A neutral O interstitial in AlIn$_{3}$Cu$_{4}$O$_{8}$ (C2/m) (32-atom supercell, elemental reference states) was studied in DFT-r2SCAN, where its defect formation energy equals -0.8 eV. Neutral interstitial O in Pt$_{7}$Ta (C2/m) (32-atom cell, Ta-rich growth conditions) was studied in TM (remark: doubtful: it includes the strain energy of another functional's geometry), where its defect formation energy equals 1.4 eV. A neutral Bi-site vacancy in Bi$_{2}$Zn$_{2}$Ba (I4/mmm) (25-atom supercell, elemental reference states) was studied in DFT-HSE06 (remark: doubtful: it includes the strain energy of another functional's geometry), where its defect formation energy equals 1.1 eV. Within DFT-PBEsol, a neutral S-on-Pb antisite (site 1 of 4) in Pb4Sn3S5Se2 (Cm) (42-atom cell, from the pure elements) is found to have a defect formation energy of 2.0 eV. Within PET-MAD-S 1.6 (machine-learned potential), a neutral Zr-site vacancy in Zr$_{2}$N (P$\bar{3}$m1) (27-atom cell, N-rich growth conditions) is found to have a defect formation energy of 0.9 eV. A neutral Ga vacancy (site 4 of 8) in Ga8P2As3Sb3 (Pm) (32-atom cell, from the pure elements) was studied in DFT-r2SCAN (remark: doubtful), where its defect formation energy equals 2.9 eV. Within SevenNet-l3i5 (machine-learned potential), a neutral Ce-site vacancy in Al$_{3}$Ni$_{2}$Ce (P6/mmm) (36-atom supercell, elemental reference states) is found to have a defect formation energy of 3.9 eV. A neutral Ga-on-Mg antisite in GaPd$_{2}$Mg (Fm$\bar{3}$m) (32-atom supercell, elemental reference states) was studied in BEEF-vdW, where its defect formation energy equals 0.5 eV. A neutral Co-site vacancy in CoUBa$_{2}$S$_{6}$ (Fm$\bar{3}$m) (40-atom supercell, elemental reference states) was studied in PET-OMat-S (machine-learned potential), where its defect formation energy equals 1.0 eV. Within DFT (LDA), a neutral H interstitial in RbKSe5 (Cm) (28-atom cell, from the pure elements) (remark: doubtful: it includes the strain energy of another functional's geometry) is found to have a defect formation energy of 0.3 eV. Within DFT-r2SCAN, a neutral Ni-on-Co antisite (site 1 of 3) in Co5Ni2Ga (Amm2) (32-atom cell, from the pure elements) is found to have a defect formation energy of 0.0 eV. A neutral Se-on-Te antisite (next to 3 Hg and 1 Zn) in Zn$_{3}$Hg$_{3}$Se$_{2}$Te$_{4}$ (Cm) (36-atom supercell, elemental reference states) was studied in DFT-PBEsol, where its defect formation energy equals -0.3 eV.